Task: estimate the MACE-MPA-0 (machine-learned potential) result for PtIrFeV (Pmmm, orthorhombic).
Answer: shear modulus (VRH average) 141.7 GPa, aggregate Young's modulus Y (VRH) 358.1 GPa, isotropic Poisson ratio (VRH) 0.263, longitudinal sound velocity vl (polycrystalline) 5.423 km s⁻¹, polycrystalline shear wave velocity 3.073 km s⁻¹ and ΘD (elastic) 425.5 K

Task: estimate the MACE-MPA-0+D3(BJ) (machine-learned potential) result for ordered AlClI1.5Br0.5 (P1, triclinic).
Answer: shear modulus (VRH average) 8.77 GPa, aggregate Young's modulus Y (VRH) 22.03 GPa, largest normal-mode wavenumber at the simulation cell's Brillouin-zone center 358.6 cm⁻¹, enthalpy of mixing ΔH_mix from the P1 end members AlClBr2 and AlClI2 11.71 meV atom⁻¹ and isotropic Poisson ratio (VRH) 0.256

Task: estimate the MACE-MPA-0 (machine-learned potential) result for ZnMo4C2P (P-6m2, hexagonal).
Answer: shear modulus (VRH average) 94.68 GPa, aggregate Young's modulus Y (VRH) 246.5 GPa, elastic tensor component C11 353.8 GPa, elastic tensor component C12 151.8 GPa, elastic tensor component C13 162.7 GPa and elastic tensor component C33 236.4 GPa

Task: estimate the PBEsol result for HfNb2N (P4/nmm).
Answer: shear modulus (VRH average) 64.80 GPa, aggregate Young's modulus Y (VRH) 176.3 GPa, elastic tensor component C11 290.0 GPa, elastic tensor component C12 166.7 GPa, elastic tensor component C13 163.3 GPa and elastic tensor component C33 327.7 GPa